Calculations on Mg2Zr3TiO10 (Cm, no. 8) with DFT (r2SCAN) (remark: doubtful) yield an electron effective mass of 5.12 electron masses.
Calculations on Pd2AgZn6 (P-62m, no. 189) with MACE-MPA-0 (machine-learned potential) yield a lowest optical phonon at the zone centre (negative if imaginary) of 19.65 cm⁻¹.
Calculations on BeCd4Se5 (R3m) with DFT (PBEsol) (remark: doubtful) yield a mean electronic relative permittivity of 7.588, a mean lattice thermal conductivity at 300 K of 1.870 W/(m K), a lattice thermal conductivity across the c axis at 300 K of 1.808 W/(m K), a lattice thermal conductivity along the c axis at 300 K of 1.993 W/(m K), a mean lattice thermal conductivity at 300 K with a single isotope of each element of 1.894 W/(m K) and a long-wavelength refractive index (mean over directions) of 2.755.
Calculations on MgBePb2As4 (I-4, no. 82) with SevenNet-l3i5 (machine-learned potential) yield a lowest optical phonon at the zone centre (negative if imaginary) of 47.95 cm⁻¹.